Calculated properties

Calculations on the O3* → O2* + O* step on the (10-15) facet of Ru precovered with 2.2 TMM per nm² (1.35 nm² cell, tmm: trimethylenemethane) with harmonic transition-state theory on r²SCAN+rVV10//rev-vdW-DF2 (remark: the same calculation in rev-vdW-DF2 missed its lab check on clean surfaces' barriers; the layer has a lower arrangement that the search missed; the layer rearranges into a higher form than its reference, and a lower one may exist; the search may have missed a lower arrangement of the layer; the barrier may be far too high, as the top wasn't joined to the reactant; any barrier to entering the layer is left out; no saddle, as the path falls straight to the products; further bonds break past the saddle) yield a log10 of the reaction probability per collision from the gas (300 °C, if the layer doesn't block it) of 0.0.
Calculations on Hg on Si's site in 4H-SiC (space group P63mc) (4H polytype, charge 0, spin 1, on the hexagonal site of Si, about Cs symmetry, nucleus: Si with 4 C at 1.85 to 1.89 Å, 1.85 Å from the atom with the most spin, mean of 4 alike) with DFT-HSE06 (remark: the isotropic part lacks core polarization) yield an isotropic ²⁹Si hyperfine coupling a of 10.0 MHz and an axial ²⁹Si hyperfine coupling b (A∥ = a + 2b) of -0.22 MHz.
With DFT-HSE06, we obtain for Al on Zr's site next to interstitial H in monoclinic ZrO2 (space group P21/c) (charge -1, spin 1/2, about C1 symmetry, nucleus: Zr with 7 O at 2.07 to 2.32 Å, 3.32 Å from the atom with the most spin) (remark: not checked against measurements; this charge is never the stable one) a quadrupole coupling eQVzz/h of ⁹¹Zr of -24.7 MHz and a field-gradient asymmetry η of 0.23.
Calculations on the band of the O-H stretch of weakly hydrogen-bonded OH bonded to Si (2 modes per cell) at the reacting site after the step O-MoCl4* + SiH4 → O-MoHCl3* + SiH3Cl (earlier: MoCl5 binds at O-H and loses Cl as HCl) on α-cristobalite SiO2(101) with a single-silanol density of 4.9 nm⁻² (computational cell 1.6 nm² in area) with r²SCAN+rVV10 (remark: noisy force constants; the product may have lower forms) yield a Cartesian force constant between the bond's two atoms (along the bond) of 47.8 eV/Å².
Calculations on a Zn_i center in Al7BN8 (space group Cm) (ordered alloy) with DFT-r2SCAN (remark: the spin is unsure; a lower state may be missing; the guest may have taken a host atom's site) yield a unpaired electrons (charge 0) of 0.0.
Calculations on the transfer of one hydrogen atom from H2O* to the surface, leaving OH*, on Mo(110) initially covered with 2.3 EtCp groups/nm² (slab area 1.75 × 10⁻¹⁴ cm² per cell) with rev-vdW-DF2 (remark: not checked against measurements) yield a reaction energy (each species adsorbed separately) of -1.58 eV.
With r²SCAN+rVV10, we obtain for the short-circuited Ni/o-Hf0.5Zr0.5O2/Ni heterostructure (polar Pca2_1 phase, all layers (001)-oriented) (10 cation layers thick, ordered alloy, fcc Ni strained to match the film, abrupt interfaces, single domain, polarization relative to cubic fluorite) (remark: this method missed its lab check; includes any change in the interface's bonding) a change in the electron barrier on polarization switching (pointing away from the electrode minus toward it) of -0.48 eV and an effective screening length of -0.036 Å.
Calculations on the ligand-exchange pathway from SiBr4 + Al(C2H5)3 to SiBr3CH2CH3 + Al(C2H5)2Br in the gas phase with ωB97M-V//ωB97X-D3(BJ) yield a Eckart tunneling factor at the highest transition state (100 °C) of 1, a Eckart tunneling factor at the highest transition state (200 °C) of 1, a Eckart tunneling factor at the highest transition state (300 °C) of 1 and a Eckart tunneling factor at the highest transition state (400 °C) of 1.
Calculations on a Hf_Ga center in zincblende gallium phosphide (charge 0, spin 1/2, about D2 symmetry, nucleus: Hf with 4 P at 2.49 Å, part of the defect and with the most spin) with DFT-HSE06 (remark: hardly checked against measurements for such a metal; the orbital term is left out, and may be large; the isotropic part lacks core polarization) yield a principal ¹⁷⁷Hf hyperfine value (smallest in size) of 7.00 MHz, a principal ¹⁷⁷Hf hyperfine value (middle in size) of -13.1 MHz and a principal ¹⁷⁷Hf hyperfine value (largest in size) of -26.8 MHz.
With RPBE on rescaled rev-vdW-DF2 geometries, we obtain for one antimony atom incorporated substitutionally on the tantalum sublattice 0.9 Å beneath the epsilon-TaN(10-11) surface terminated by nitrogen (Sb displaced from the lattice site after relaxation) (remark: the same calculation in rev-vdW-DF2 missed its lab check on pure metals; metastable, as a structure with a displaced host atom lies lower) a substitution energy (Sb taken from gaseous SbH3 minus 3/2 H2, Ta returned to solid Ta) of 1.21 eV and a segregation energy (from the like site 3.3 Å deep, negative if this site is favored) of -2.52 eV.
Calculations on the reactant complex (RC) of the protolysis Zr(CH3O)Cl3(g) + CH3OH(g) → Zr(CH3O)2Cl2(g) + HCl(g) (singlet spin state) with ωB97X-D3(BJ) yield an entropy at 298 K and 1 bar relative to the separated reactants of -150.3 J/(mol K) and a total Hirshfeld charge on the first reactant's atoms of -0.22 e.
Calculations on La on Hf's site next to W on Hf's site in monoclinic HfO2 (space group P21/c) (charge -2, spin 3/2, about C1 symmetry, nucleus: Hf with 7 O at 2.04 to 2.23 Å, 3.35 Å from the atom with the most spin) with DFT-HSE06 (remark: hardly checked against measurements for such a metal; the isotropic part lacks core polarization) yield an isotropic ¹⁷⁷Hf hyperfine coupling a of 4.69 MHz and an axial ¹⁷⁷Hf hyperfine coupling b (A∥ = a + 2b) of -0.13 MHz.
Calculations on one impact of a neutral 25 eV Ar atom on GaN(0001), with three Cl for every four top Ga atoms (incident along the normal, aimed at a point 0.1 Å from the highest atom, which is Cl, on a line that passes 0.13 Å from Cl 2.1 Å above the top and 0.40 Å from Ga at the top, slab at 0 K, depths below the host's highest atom, negative above it) with r²SCAN molecular dynamics (remark: the total energy wasn't well conserved; one trajectory, not a mean) yield a gain in potential energy (at 60.6 fs) of 10.48 eV, a gain in potential energy (at 79.4 fs) of 12.21 eV, a gain in potential energy (at 98.4 fs) of 12.72 eV, a gain in potential energy (at 118 fs) of 16.18 eV, a gain in potential energy (at 160.1 fs) of 12.72 eV and a gain in potential energy (at 494.4 fs) of 8.19 eV.
Calculations on an O_i-Pt_Si pair in c-silicon (M_tot = 0 μ_B at q = 0, M_tot = 1 μ_B at q = -1) with DFT-r2SCAN (remark: such values missed their lab check) yield a relaxation energy (charge 0, from the geometry of charge -1) of 0.10 eV, a Huang Rhys factor (charge 0, from the geometry of charge -1) of 4.9, an effective phonon energy (charge 0, along the 0/-1 configuration coordinate) of 20 meV, a relaxation energy (charge -1, from the geometry of charge 0) of 0.09 eV, a Huang Rhys factor (charge -1, from the geometry of charge 0) of 4.9 and an effective phonon energy (charge -1, along the 0/-1 configuration coordinate) of 19 meV.
With r²SCAN+rVV10, we obtain for the reaction Zr* + F* + CH3COOH(g) → Zr(CH3COO)* + HF(g) at a top Zr atom (originally bonded to 6 F; already out on the surface, 6.4 Å from its lattice site) on fluorinated m-ZrO2(-111) with 18.0 F/nm² (1.33 nm² supercell with the surface rebuilt) (remark: not checked against measurements; the surface has many rebuilt forms, and lower ones may exist; the surface is metastable, as it has a lower form) a reaction energy of the ligand's uptake of -0.55 eV.
Calculations on the post-reaction complex of the abstraction Al(CH3)3 + NH2 → Al(CH2)(CH3)2 + NH3 in the gas phase (calculated as a doublet) with ωB97X-D3(BJ) yield a C-H distance (bond that the reaction breaks) of 3.27 Å, a C-H Mayer bond order (bond that the reaction breaks) of 0.00, a N-H distance (bond that the reaction forms) of 1.02 Å and a N-H Mayer bond order (bond that the reaction forms) of 0.96.
With r²SCAN on HSE06 geometries, we obtain for a Ta_i center in sapphire (alumina) (charge 0, spin 1/2, about C1 symmetry, nucleus: O with 3 Al at 1.81 to 1.93 Å and 1 Ta at 2.18 Å, 2.18 Å from the atom with the most spin) a net spin on the atom (in its Voronoi cell) of 0.052 electrons.
With optB88-vdW//rev-vdW-DF2, we obtain for the transfer of one hydrogen atom from CH3CH2I* to the surface, leaving CH2CH2I*, on Rh(111) initially covered with 1.9 EtCp groups/nm² (slab area 1.57 × 10⁻¹⁴ cm² per cell) (remark: the same calculation in rev-vdW-DF2 missed its lab check on clean surfaces' barriers; the barrier may be too high, as the path starts above the reactants' lowest state; only an estimate, as no saddle converged; a reactant or product has no intact minimum; further bonds break past the saddle) an activation barrier from the adsorbed reactant of 1.10 eV.
Calculations on an O atom (bonded to 2 In, 1 Ga and 1 Zn; 2.39 Å from the defect) at an O vacancy (charge +2; the missing O was bonded to 1 In, 1 Ga and 2 Zn; nearest metals Zn at 2.2 Å, Zn at 2.4 Å, Ga at 2.5 Å, In at 2.6 Å and Ga at 3.5 Å) in a-InGaZnO4 with DFT-r2SCAN (remark: not checked against measurements; a learned potential made the glass; without the cell's charged background, about 0.2 eV higher per unit of positive charge; with the core hole its sign may differ) yield an initial-state O 1s binding-energy shift (relative to its element's mean in the defect-free film) of 0.74 eV and an initial-state O 1s binding-energy shift (relative to the same atom without the defect) of -0.03 eV.
Calculations on an isolated Hf adatom at the A-type step (square microfacet) of Ti(0001) with transition-state theory on PBEsol (remark: the same calculation in r2SCAN+rVV10 missed its lab check on barriers; the program warned about an electronic state) yield a rate per path of descending the step by a hop (25 °C) of 2.4e-16 s⁻¹, a rate per path of descending the step by a hop (100 °C) of 8.6e-11 s⁻¹, a rate per path of descending the step by a hop (250 °C) of 0.00019 s⁻¹ and a rate per path of descending the step by a hop (400 °C) of 0.60 s⁻¹.
Calculations on a Ta atom (in C16H40N4Ta, which has no bond to the surface; bonded to 4 N) of reacted Ta(NtBu)(NEt2)3 (turned into C16H40N4Ta (with H from the slab, with no bond to the surface)) on (0001) surface of β-Si3N4 with OH and NH coverages of 6.0 and 6.0 nm⁻² (areal coverage of 0.67 per square nanometer) with r²SCAN+rVV10 (remark: the surface is metastable, as it has a lower form; other products may be lower) yield a shortest bond length Ta-N of 1.77 Å, a longest bond length Ta-N of 2.17 Å and a height above the adsorbate-free surface's top heavy atom of 3.8 Å.
Calculations on the reaction C2H5* + H* → C2H6(g) (recombinative desorption) at two bonded surface atoms (Ga-C2H5 and Sb-H) on otherwise adsorbate-free GaSb(110) surface (slab model with a 1.58 nm² lateral cell) with r²SCAN+rVV10 yield a zero-point correction to the activation barrier of -0.04 eV and a zero-point correction to the reaction energy (to the separated products) of 0.09 eV.
With DFT-PBEsol, we obtain for aluminum arsenide (AlAs) (space group F-43m) (under uniaxial strain perpendicular to (100), in-plane lattice parameters fixed) a true tensile stress (at 18% tensile strain) of 16.0 GPa, a true tensile stress (at 21% tensile strain) of 17.8 GPa, a true tensile stress (at 24% tensile strain) of 19.3 GPa, a true tensile stress (at 27% tensile strain) of 20.6 GPa, a true tensile stress (at 30% tensile strain) of 21.5 GPa and a true tensile stress (at 33% tensile strain) of 21.9 GPa.
With RPBE//rev-vdW-DF2, we obtain for SiCl2F2(ads) → SiCl2F(ads) + F(ads) on clean Si-terminated ZrSi2(021), axes c < a < b (remark: DFT didn't follow the whole path; the reactant is unbound in this method, so this means little) an activation barrier from the adsorbed reactant of 0.92 eV.
Calculations on the anatase polymorph of TiO2 with substitution of 1 Ti by Sb and 1 O by N in every 16 formula units (min-energy config. found, stress = 0, SG Pm) with DFT-PBEsol (remark: not checked against measurements) yield a lowest zone-center optical phonon (48-atom cell, no LO-TO splitting) of 67 cm-1 and a highest zone-center optical phonon (48-atom cell, no LO-TO splitting) of 903 cm-1.
Calculations on a perovskite CaTiO3 supercell of 8 formula units with 1 Ti replaced by Zn and another 2 by Nb (most favorable arrangement found, cell and ions relaxed, space group P1, referred to pseudo-cubic axes a ≤ b ≤ c) with PBEsol on r²SCAN+rVV10 geometries (remark: not checked against measurements) yield a mean Born effective charge of Zn along a of 2.87 e, a mean Born effective charge of Zn along b of 2.89 e, a mean Born effective charge of Zn along c of 2.95 e, a mean Born effective charge of Nb along a of 7.02 e, a mean Born effective charge of Nb along b of 7.09 e and a mean Born effective charge of Nb along c of 7.87 e.
With DFT-r2SCAN, we obtain for N on O's site next to N on O's site in rutile GeO2 (space group P42/mnm) (charge -1, C1 symmetry, local vibrational mode: the highest of 2) (remark: its lab check passed, but had no case like this) a harmonic wavenumber of 952 cm-1, a harmonic wavenumber (¹⁵N in place of ¹⁴N at both of the defect's N) of 926 cm-1 and a harmonic wavenumber (¹⁸O in place of ¹⁶O at a nearby O) of 947 cm-1.
Calculations on a C atom (bonded to 3 C and Ru; C-C 1.43 to 1.52 Å, C-Ru 2.23 Å) of intact adsorbed (2,4-dimethylpentadienyl)(ethylcyclopentadienyl)ruthenium on bare RuAl(110) (coverage 1.00 per nm²) with RPBE ΔSCF on r²SCAN+rVV10 geometries (remark: not checked against measurements; partly dissociated, with a bond stretched by over 18%) yield a core-level C 1s binding-energy shift (relative to C bonded to 3 C and Ru in gaseous Ru(EtCp)(dmpd), 1.43, 1.43, 1.50 and 2.15 Å from its heavy neighbours, after adding the adsorbate-free surface's work function) of -1.25 eV.
Calculations on an O vacancy near the interface of SiO2 on the polar faces of 4H-SiC (model 3) (3.8 Å into the amorphous SiO2 from interface 1, the Si face, (0001), of 4H-SiC against SiO2, at a site bonded to 2 Si, Fermi level at the VBM of 4H-SiC, against O2 molecules) with HISS (remark: one site in one model; not checked against measurements) yield a formation energy (charge 0) of 6.08 eV.
Calculations on an O atom (bonded to 2 Ga and 1 Zn; 2.91 Å from the defect) at interstitial H (charge +1; as a hydroxyl; nearest metals Ga at 2.4 Å, Zn at 2.6 Å, In at 3.0 Å, Ga at 3.1 Å and Zn at 3.3 Å) in non-crystalline In–Ga–Zn oxide with [In]:[Ga]:[Zn] = 1:3:2 with DFT-r2SCAN (remark: such values missed their lab check; a learned potential made the glass) yield a quadrupole coupling C_Q of ¹⁷O of 5.07 MHz and a field-gradient asymmetry η of 0.82.
With r²SCAN+rVV10, we obtain for a free-standing (10-10) film of 6 cation layers cut from wurtzite (P63mc) ZnO (2×1 cell, bare, doped with 1 In for Zn and 1 N for O per 34 Å² cell, dopants in the middle layers) (remark: not checked against measurements) a solution energy (taking up bixbyite In2O3 and NH3 and giving off wurtzite ZnO and H2O) of 2.205 eV per In and a magnitude of the change on doping in the vacuum-level step of 0.01 eV.
Calculations on the gas-phase dissociative ionization e⁻ + ReO(NMe2) → ReO + NMe2⁺ (rearranged) + 2 e⁻ with CCSD(T)//ωB97X-D3(BJ) (remark: not checked against measurements; some of this molecule's thresholds have a large triples correction; a ground state's spin is unsure; lacks the spin-orbit correction) yield a thermochemical threshold energy at 0 K of 9.63 eV.